At the PBEsol level, Pb8S3SeTe4 (R-3m) shows a hole effective mass mh* harmonically averaged over directions of 0.106 m0, a modulus of rigidity (Hill average) of 28.84 GPa, a VRH Young's modulus of 72.78 GPa, an elastic constant C11 of 88.09 GPa and an elastic constant C12 of 26.36 GPa. At the rev-vdW-DF2 level, Li2TiF6 (#162) shows a hole effective mass mh* harmonically averaged over directions of 2.160 m0. According to PBEsol, MgCdSSe (#156) has a hole effective mass mh* harmonically averaged over directions of 0.497 m0. At the mBEEF level, CsN3 (#166) (remark: doubtful) shows a hole effective mass mh* harmonically averaged over directions of 2.769 m0. According to vdW-DF-cx, Cd2PbS3 (#186) (remark: doubtful) has a hole effective mass mh* harmonically averaged over directions of 1.011 m0. At the TASK level, Ca4N2HBr (#166) (remark: doubtful) shows a hole effective mass mh* harmonically averaged over directions of 3.361 m0. According to mBEEF, RbScC2S2O4 (#2) has a hole effective mass mh* harmonically averaged over directions of 1.821 m0. At the r2SCAN+D3(BJ)-ATM level, Al4TeS3 (#8) (remark: doubtful) shows a hole effective mass mh* harmonically averaged over directions of 0.452 m0. At the r2SCAN+D3(BJ)-ATM level, K3RbCdAs2 (#160) shows a hole effective mass mh* harmonically averaged over directions of 1.922 m0. At the rev-vdW-DF2 level, Bi2S2Se (R3m) shows a hole effective mass mh* harmonically averaged over directions of 0.343 m0, a modulus of rigidity (Hill average) of 22.11 GPa, a VRH Young's modulus of 54.89 GPa, an elastic constant C11 of 89.41 GPa and an elastic constant C12 of 24.96 GPa. At the r²SCAN level, CsNa2SbO4 (#121) (remark: doubtful) shows a hole effective mass mh* harmonically averaged over directions of 1.866 m0. At the GLLB-SC level, Zn6SSe2Te3 (P3m1) shows a hole effective mass mh* harmonically averaged over directions of 0.295 m0. According to OFR2, MgCuP (#129) (remark: doubtful: the gap is so narrow that the bands may be inverted) has a hole effective mass mh* harmonically averaged over directions of 0.167 m0. According to PBEsol, BaSr3Br4I4 (#107) (remark: doubtful) has a hole effective mass mh* harmonically averaged over directions of 1.213 m0. According to r²SCAN, Fr2KIBr2 (C2/m) (remark: doubtful) has a hole effective mass mh* harmonically averaged over directions of 2.078 m0. According to r²SCAN, Sr5CaGa4As8 (#5) has a hole effective mass mh* harmonically averaged over directions of 0.264 m0, a highest phonon frequency at q = 0 for the cell used in the calculation of 244.3 1/cm and a mixing enthalpy with respect to C2/c Ca3Ga2As4 and C2/c Sr3Ga2As4 of -7.409 meV atom⁻¹. At the mBEEF level, Sr3Ca2Bi2O2 (#115) shows a hole effective mass mh* harmonically averaged over directions of 0.222 m0. According to PBEsol, KBO2 (#122) has a hole effective mass mh* harmonically averaged over directions of 1.514 m0, a modulus of rigidity (Hill average) of 61.52 GPa, a VRH Young's modulus of 162.8 GPa, an elastic constant C11 of 309.3 GPa and an elastic constant C12 of 67.98 GPa. According to vdW-DF2, Bi2VSbO8 (#82) has a hole effective mass mh* harmonically averaged over directions of 1.369 m0. At the PBEsol level, Li3Lu2ScPt3Sn3 (#44) (remark: doubtful) shows a hole effective mass mh* harmonically averaged over directions of 0.282 m0. According to r²SCAN, K2LiP (#160) (remark: doubtful) has a hole effective mass mh* harmonically averaged over directions of 0.618 m0. At the PBEsol level, Ba2TeCl2 (P-3m1) (remark: doubtful) shows a hole effective mass mh* harmonically averaged over directions of 1.688 m0. At the PBEsol level, Ca4MgSe5 (#166) shows a hole effective mass mh* harmonically averaged over directions of 0.418 m0, a modulus of rigidity (Hill average) of 34.65 GPa, a VRH Young's modulus of 85.70 GPa, an elastic constant C11 of 96.96 GPa and an elastic constant C12 of 30.50 GPa. At the PBEsol+U level, LaLuCu2O2Se2 (P4mm) shows a hole effective mass mh* harmonically averaged over directions of 0.464 m0. According to PBEsol, K2SnWO6 (#225) (remark: doubtful) has a hole effective mass mh* harmonically averaged over directions of 1.400 m0. According to r²SCAN, SrPbSO6 (P312) (remark: doubtful) has a hole effective mass mh* harmonically averaged over directions of 4.689 m0. According to PBEsol, MgCd2Zn3O6 (#146) has a hole effective mass mh* harmonically averaged over directions of 0.413 m0. According to SG4, CdIn2SiAs4 (#121) (remark: doubtful: the gap is so narrow that the bands may be inverted) has a hole effective mass mh* harmonically averaged over directions of 0.061 m0. According to TASK, NbIrPb (F-43m) has a hole effective mass mh* harmonically averaged over directions of 0.644 m0. At the r²SCAN level, Ag2ScBO4 (I-4) (remark: doubtful) shows a hole effective mass mh* harmonically averaged over directions of 1.925 m0. At the r²SCAN level, InBiTe2 (#160) shows a hole effective mass mh* harmonically averaged over directions of 0.249 m0. At the r2SCAN+rVV10 level, CaGa2P2O7 (R32) shows a hole effective mass mh* harmonically averaged over directions of 1.750 m0.